{"formula": "3C-silicon carbide", "case": "Ru_C, defect conc. 1E20/cm³, charge 0", "xc": "PBEsol (partly with r²SCAN force constants) + T-matrix and Boltzmann transport", "remark": "the same calculation in r2SCAN missed its lab check; may not be converged in the phonon mesh; from a small supercell, whose images affect the defect strongly", "reduction of the lattice thermal conductivity at 300 K [%]": 62, "added thermal resistivity at 300 K [m K/kW]": 3.4}